Computed values

Formula & Symmetry & System & Theory & Remark & Result & measured \\
\hline
Zr$_{4}$NbC$_{3}$N$_{2}$ & R$\bar{3}$m & - & PBEsol & - & formation enthalpy -1.3 eV atom⁻¹ & - \\
Cr$_{8}$Al & C2/m & - & PBEsol & doubtful: it relaxed to a cell whose proportions differ from the given one's by over 8% & density of states within about 0.2 eV of the Fermi energy 0.726 states/eV per atom & - \\
Mg2Sc2O5 & P63/mmc & -4.5% uniaxial strain along [1-100], other dimensions held & SevenNet-l3i5 (machine-learned potential) & - & E(ε) − E(0) 19.53 meV atom⁻¹; uniaxial stress (tension positive) -11.40 GPa & - \\
Hf$_{4}$ZrSe$_{8}$Te$_{2}$ & P3m1 & under 8 GPa & OFR2 & - & density of states within about 0.4 eV of the Fermi energy 0.197 states/eV per atom & - \\
TaTiSi & P-62m & - & OFR2 & - & density of states within about 0.2 eV of the Fermi energy 0.819 states/eV per atom & - \\
Cd$_{2}$MgSSe$_{2}$ & P$\bar{3}$m1 & - & PBEsol & - & volume per atom 21 A^3/atom & - \\
Ti$_{3}$Te & Pm$\bar{3}$n & [001] axis strained by +2%, remaining dimensions unchanged & WC & - & density of states within about 0.2 eV of the Fermi energy 1.549 states/eV per atom & - \\
Ba$_{4}$Mg$_{3}$Li & P4/mmm & - & HSE06 & - & density of states within about 0.2 eV of the Fermi energy 0.911 states/eV per atom; G$_{Hill}$ 10.44 GPa; E$_{VRH}$ 25.20 GPa; C$_{11}$ 23.52 GPa; C$_{12}$ 11.45 GPa; C$_{13}$ 8.50 GPa & - \\
dimanganese nitride (Mn$_{2}$N) & Pnnm & (001)-plane biaxial strain: +2% & HSE06 & - & largest single-site spin moment (m$_{max}$) 3.413 μB & unstrained Mn2N (orthorhombic, Pbcn): ordered moment 1.6 μB (for Mn, 120 K) \\
copper aluminate (CuAl$_{2}$O$_{4}$) & P$\bar{4}$2m & - & PBEsol & - & C$_{13}$ 87.78 GPa; C$_{33}$ 143.5 GPa; C$_{44}$ 35.82 GPa; largest single-site spin moment (m$_{max}$) 0.589 μB; ν$_{VRH}$ 0.392 & - \\
CoAg & R$\bar{3}$m & (0001)-plane biaxial strain: +0.8% & SevenNet-0 (machine-learned potential) & - & volume per atom 15 A^3/atom & - \\
Pd$_{5}$Cu & Cmmm & (001)-plane biaxial strain: -0.75% & LDA & - & density of states within about 0.2 eV of the Fermi energy 1.431 states/eV per atom & - \\
IrIn4 & Im-3m & - & r2SCAN & - & density ρ 8.887 g cm⁻³; average nearest-neighbor distance ⟨d$_{NN}$⟩ 2.704 angstrom; unit-cell edge length a 6.244 angstrom; average Ir-site bond length (8 nearest neighbors) 2.704 angstrom & - \\
Ru3NiAl4 & Cmmm & - & PBEsol & - & formation enthalpy -0.7 eV atom⁻¹ & - \\
NaAlSe$_{2}$ & I$\bar{4}$2d & +1.6% [110] uniaxial strain & PBEsol & - & directionally averaged hole effective mass (harmonic mean) 0.548 m0; E(ε) − E(0) 0.011 meV atom⁻¹; uniaxial stress (tension positive) -0.002 GPa & - \\
C3H9ClPb & P21/m & at 4 GPa & HSE06+BSE & - & binding energy of the first direct exciton 0.734 eV; photon energy of the first optically allowed exciton resonance 4.595 eV; index of refraction at 589 nm (excitons included) 2.002 & - \\